- Li4Au2GaPb (R3m): r2SCAN average DOS within approximately ±0.4 eV of the Fermi level 0.276 states/eV per atom
- Ga₂In₃Sb₅ (R3m, #160), Cd_In (site 3 of 3), doped with 16.7% cadmium: r2SCAN+rVV10 (remark: doubtful) average DOS within approximately ±0.4 eV of the Fermi level 0.142 states/eV per atom
- Nb₅TaZr₂N₅ (Pmm2, #25), Sb_Nb (site 4 of 5), sublattice concentration 1/10: PBE average DOS within approximately ±0.4 eV of the Fermi level 0.506 states/eV per atom
- Pd₂GeSi (Pmc2₁, #26): PBE average DOS within approximately ±0.4 eV of the Fermi level 0.295 states/eV per atom
- NbTaTi₂C₄ (Cm, #8): r2SCAN average DOS within approximately ±0.4 eV of the Fermi level 0.282 states/eV per atom
- MoGe₂ (Pnma, #62), W_Mo, doped with 25% tungsten: PBEsol average DOS within approximately ±0.4 eV of the Fermi level 0.144 states/eV per atom
- WZrC (P3m1, #156): PBE average DOS within approximately ±0.4 eV of the Fermi level 0.559 states/eV per atom
- Hf4ZrCN4 (Cm): PBEsol average DOS within approximately ±0.4 eV of the Fermi level 0.263 states/eV per atom
- Hf₂NP (R-3m, #166), C_N, doped with 25% carbon: LDA (VWN) average DOS within approximately ±0.4 eV of the Fermi level 0.266 states/eV per atom
- Al₂NiLi (Fm-3m, #225), V_Li (q = 0), 32-atom supercell: AM05 average DOS within approximately ±0.4 eV of the Fermi level 0.276 states/eV per atom
- MnCaSi (P4/nmm, #129), V_Ca (q = 0), 24-atom supercell: PBEsol average DOS within approximately ±0.4 eV of the Fermi level 0.779 states/eV per atom, spin polarisation in the vicinity of the Fermi level -21.35 %, cell spin magnetic moment 14.79 Bohr magnetons, maximum spin magnetic moment on a single atom 2.013 Bohr magnetons
- Al₃Ag (Cmmm, #65): revPBE+D3(BJ) average DOS within approximately ±0.4 eV of the Fermi level 0.359 states/eV per atom
- Ga₂Y (P6/mmm, #191), Ga_Y (q = 0), 24-atom supercell: RPBE average DOS within approximately ±0.4 eV of the Fermi level 0.444 states/eV per atom
- NbSe2 (P63/mmc), neutral Se vacancy (site 2 of 2), 36-atom cell: PBE+D3(BJ) average DOS within approximately ±0.4 eV of the Fermi level 0.563 states/eV per atom
- MoVO₂ (P-3m1, #164), Mn_Mo, doped with 11.1% manganese: PBE average DOS within approximately ±0.4 eV of the Fermi level 0.634 states/eV per atom, spin polarisation in the vicinity of the Fermi level 0.57 %, cell spin magnetic moment 3.017 Bohr magnetons, maximum spin magnetic moment on a single atom 3.364 Bohr magnetons
- Ni₂PtIrSi₄ (Pm, #6), Al_Ni (site 2 of 2), sublattice concentration 1/8: LDA average DOS within approximately ±0.4 eV of the Fermi level 0.302 states/eV per atom
- Hf₂CrCN₂ (P3m1, #156), Pb_Hf (next to 3 C and 3 N), doped with 25% lead: revPBE average DOS within approximately ±0.4 eV of the Fermi level 0.229 states/eV per atom, spin polarisation in the vicinity of the Fermi level 19.94 %, cell spin magnetic moment 4.66 Bohr magnetons, maximum spin magnetic moment on a single atom 2.386 Bohr magnetons
- Ni₉Fe₂Mn (P4/mmm, #123), Au_Ni (site 2 of 4), doped with 5.56% gold: PBE average DOS within approximately ±0.4 eV of the Fermi level 0.722 states/eV per atom, spin polarisation in the vicinity of the Fermi level -44.32 %, cell spin magnetic moment 29.33 Bohr magnetons, maximum spin magnetic moment on a single atom 3.343 Bohr magnetons
- Si₅C₃Ge₂ (R3m, #160), B_C (site 3 of 3), doped with 16.7% boron: PBEsol average DOS within approximately ±0.4 eV of the Fermi level 0.215 states/eV per atom
- Si2GeSn (Cm): PBEsol average DOS within approximately ±0.4 eV of the Fermi level 0.119 states/eV per atom
- Ta (Im-3m, #229), V_Ta (q = 0), 32-atom supercell: PBEsol average DOS within approximately ±0.4 eV of the Fermi level 1.181 states/eV per atom
- LiAuSn (P63/mmc), Cd substituting for Au, 8.33% Cd: PBE average DOS within approximately ±0.4 eV of the Fermi level 0.271 states/eV per atom
- MoB (I41/amd), (110) surface, 6.6 Å film: r2SCAN average DOS within approximately ±0.4 eV of the Fermi level 0.468 states/eV per atom
- TaCuAl (Amm2), neutral Al vacancy (next to 2 Al, 4 Cu and 6 Ta), 36-atom cell: r2SCAN average DOS within approximately ±0.4 eV of the Fermi level 0.633 states/eV per atom